First-principles data

Within r²SCAN, melt-quenched amorphous W₀.₆₁Si₀.₃₉ (remark: a learned potential made the glass) is found to have a constant-volume specific heat (harmonic approximation, 500 K) of 0.195 J/(g K) and a constant-volume specific heat (harmonic approximation, 600 K) of 0.197 J/(g K).

glassy SiBOxNy (Si:B = 77:23, O:N = 77:23) was studied in r²SCAN+rVV10 (remark: a learned potential made the glass), where its average B Born effective charge Z* equals 2.14 e, its average N Born effective charge Z* equals -1.96 e, its average O Born effective charge Z* equals -1.68 e and its average Si Born effective charge Z* equals 3.20 e.

amorphous Ta51Nb40Bi9 oxide was studied in r²SCAN (remark: a learned potential made the glass), where its low-frequency dielectric constant equals 19.915.

Within r²SCAN+rVV10, amorphous Sb16Se50Te34 (remark: a learned potential made the glass; this method failed its lab check; its conductivities tend to be low) is found to have an Allen-Feldman thermal conductivity at 300 K of 0.144 W/m-K and a heat diffusivity at 300 K of 0.116 mm²/s.

Interstitial N in amorphous AlN was studied in HSE (remark: this method failed its lab check in oxides; a learned potential made the glass), where its standard deviation of the (+1/0) charge transition level above the VBM across sites equals 0.24 eV, its standard deviation of the (0/-1) charge transition level above the VBM across sites equals 0.28 eV, its standard deviation of the (-1/-2) charge transition level above the VBM across sites equals 0.70 eV, its standard deviation of the (-2/-3) charge transition level above the VBM across sites equals 0.44 eV, its standard deviation of the (+1/-1) charge transition level above the VBM across sites equals 0.22 eV and its standard deviation of the (-1/-3) charge transition level above the VBM across sites equals 0.50 eV.

glassy Si₀.₅₁Al₀.₃₄Y₀.₁₅O₁.₇₅₅ was studied in r²SCAN (remark: a learned potential made the glass), where its formation energy equals -3.108 eV per atom.

glassy Ga₀.₃₉Sn₀.₃₆Zn₀.₂₅O₁.₅₅₅ was studied in r²SCAN+rVV10 (remark: a learned potential made the glass), where its density equals 5.940 g/cc, its Young's modulus equals 119.063 GPa, its mean coordination of the cations equals 5.017, its mean bond distance equals 1.991 angstrom and its formation energy equals -1.823 eV per atom.

Within r²SCAN, glassy Si₀.₈₈Mg₀.₀₆Sr₀.₀₆O₁.₈₈ (remark: a learned potential made the glass) is found to have a formation energy of -2.937 eV per atom.

Within r²SCAN+rVV10, glassy SiSrAlOxNy (Si:Sr:Al = 51:30:19, O:N = 81:19) (remark: a learned potential made the glass; this method failed its lab check; its conductivities tend to be low) is found to have an Allen-Feldman thermal conductivity at 300 K of 0.731 W/m-K and a heat diffusivity at 300 K of 0.376 mm²/s.

glassy La₀.₅₉Hf₀.₃₁Zr₀.₀₅Te₀.₀₅O₁.₇₀₅ was studied in r²SCAN+rVV10 (remark: a learned potential made the glass), where its constant-volume specific heat (harmonic approximation, 100 K) equals 0.152 J/(g K), its constant-volume specific heat (harmonic approximation, 150 K) equals 0.216 J/(g K), its constant-volume specific heat (harmonic approximation, 200 K) equals 0.261 J/(g K), its constant-volume specific heat (harmonic approximation, 250 K) equals 0.292 J/(g K), its constant-volume specific heat (harmonic approximation, 300 K) equals 0.314 J/(g K) and its constant-volume specific heat (harmonic approximation, 400 K) equals 0.340 J/(g K).

glassy Si₀.₇₈Al₀.₀₈La₀.₀₈Ti₀.₀₆O₁.₉₂ was studied in a learned potential, where its density equals 2.591 g/cc, its total atom concentration equals 66.223 atoms/nm³ and its average cation CN equals 4.227.

Within r²SCAN, amorphous Fe57B35Zr8 (remark: a learned potential made the glass) is found to have a constant-volume specific heat (harmonic approximation, 500 K) of 0.533 J/(g K) and a constant-volume specific heat (harmonic approximation, 600 K) of 0.546 J/(g K).